First-principles data

Ce2Mg4NiPt (space group Pm, #6) was studied in DFT (PBEsol), where its volume equals 21 Å³/atom.

MgCd2S2Se (space group Cm) was studied in r2SCAN-L, where its volume equals 26 Å³/atom.

MoSe4Ta (space group Pm, #6) was studied in rVV10, where its volume equals 22 Å³/atom.

GaNiTa (space group P-62m, #189) was studied in r2SCAN+rVV10, where its volume equals 14 Å³/atom.

PbSe4Sn2Zn (space group P1, #1) was studied in DFT (PBEsol), where its volume equals 27 Å³/atom.

Within MS1, KScTe4 (space group P4/nbm, #125) is found to have a volume of 33 Å³/atom.

As4Cd2GeSn (space group I-4, #82) was studied in PET-OMAD-S (machine-learned potential), where its volume equals 26 Å³/atom.

Within MACE-MPA-0 (machine-learned potential), Ni3ScTi2 (space group P4/mmm, #123) is found to have a volume of 15 Å³/atom.